Calculated properties

Task: estimate the PBEsol on HSE06 geometries result for N on O's site next to Zn on Al's site in α-Al2O3 (R-3c) (charge 0, spin 1, about C1 symmetry, nucleus: O with 4 Al at 1.86 to 1.99 Å, 2.61 Å from the atom with the most spin).
Answer: isotropic ¹⁷O hyperfine constant A_iso -4.48 MHz, ¹⁷O anisotropic hfi parameter (A∥ − a)/2 -5.06 MHz, ¹⁷O quadrupole coupling constant 1.77 MHz and atomic spin population (Voronoi partitioning) 0.058 electrons

Task: estimate the hybrid DFT (HSE06) result for yttrium replacing hafnium in ferroelectric orthorhombic hafnium(IV) oxide (charge 0, spin 1/2, about C1 symmetry, nucleus: O with 3 Hf at 2.05 to 2.15 Å, 2.71 Å from the atom with the most spin) (remark: a lower, rearranged state exists; the defect's images may have set the spin's place; the electron may be partly the host's own).
Answer: isotropic ¹⁷O hyperfine constant A_iso -5.46 MHz, ¹⁷O anisotropic hfi parameter (A∥ − a)/2 -6.50 MHz, ¹⁷O quadrupole coupling constant 1.13 MHz, quadrupole asymmetry parameter 0.62, atomic spin population (Voronoi partitioning) 0.036 electrons and spin-up minus spin-down s occupation in the atom's PAW sphere 0.001 electrons

Task: estimate the r2SCAN on HSE06 geometries result for La on Zr's site next to Nb on Zr's site in monoclinic ZrO2 (P21/c) (charge -1, spin 1/2, about C1 symmetry, nucleus: O with 1 Nb at 1.98 Å, 1 Zr at 2.01 Å and 1 La at 2.27 Å, 1.98 Å from the atom with the most spin) (remark: in a test radical the isotropic part was over 25% off the all-electron value).
Answer: isotropic ¹⁷O hyperfine constant A_iso 1.08 MHz and ¹⁷O anisotropic hfi parameter (A∥ − a)/2 -1.67 MHz

Q: What does r2SCAN on HSE06 geometries give for the titanium–oxygen complex (Ti_Ga–O_i) in monoclinic gallium sesquioxide (charge 0, spin 1/2, on the Ga site with 6 O at a mean 2.00 Å, about C1 symmetry, nucleus: O with 2 Ga at 1.88 to 1.94 Å, 1 Ti at 1.95 Å and 1 O at 1.97 Å, 1.97 Å from the atom with the most spin) (remark: this charge is never the stable one; in a test radical the isotropic part was over 25% off the all-electron value)?
A: The isotropic ¹⁷O hyperfine constant A_iso is -71.3 MHz and the ¹⁷O anisotropic hfi parameter (A∥ − a)/2 is -54.7 MHz.